When TaInSe2 [P-6m2] (wavelength: 633, thickness: 10) is calculated with r2SCAN+rVV10, for the best-conducting or the mean polarisation (remark: above a zero of ε1 at 1.68 eV that is too damped to count), the lowest plasmon energy for the electric field along the most conductive direction or averaged over directions is 8.78 eV.